Simulation summary

According to HSE06, CdPb3SSe3 [Amm2] (Pm order) (remark: doubtful: it includes the strain energy of another functional's geometry) has a ΔE vs. Amm2 order of -4.832 meV per atom.

According to HSE06, cadmium mercury zinc selenide (Cd2HgZnSe4) [Imm2] has a ΔE vs. Amm2 order of -1.136 meV per atom.

According to rev-vdW-DF2, B2PN [Cmm2] (Pmm2 order with 67% unlike pairs) has a ΔE vs. Amm2 order of 13.99 meV per atom.

According to r2SCAN, In3GaP2As2 [Cmm2] has a ΔE vs. Amm2 order of -7.592 meV per atom.

According to HSE12s, La3Rh2ZnGa2 [Imm2] (remark: doubtful: it includes the strain energy of another functional's geometry) has a ΔE vs. Amm2 order of 0.499 meV per atom.

According to LDA, intermetallic Mg2ZnAl [P1] (remark: doubtful: it includes the strain energy of another functional's geometry) has a ΔE vs. Amm2 order of -5.176 meV per atom.

At the r2SCAN level, intermetallic FeRuGa [Cm] (remark: not the ground state; doubtful: it includes the strain energy of another functional's geometry) shows a ΔE vs. Amm2 order of -53.27 meV per atom.

At the PBEsol level, GaAl3P2As2 [C2] shows a ΔE vs. Amm2 order of -0.037 meV per atom.

At the HSE06 level, calcium magnesium zinc selenide (CaMgZn2Se4) [P1] shows a ΔE vs. Amm2 order of -3.608 meV per atom.